DFT results

Formula; Space group; Theory; Remark; Electronic density of states near the Fermi level (within about 0.2 eV) [states/eV per atom]; Spin polarization around the Fermi energy [%]; Elastic stiffness constant C11 [GPa]; Elastic stiffness constant C12 [GPa]; Elastic stiffness constant C13 [GPa]; Elastic stiffness constant C33 [GPa]
MnFePd2; I4/mmm; DFT-HSE06; not the ground state; 0.415; -56.75; 147.2; 163.3; 125.3; 181.2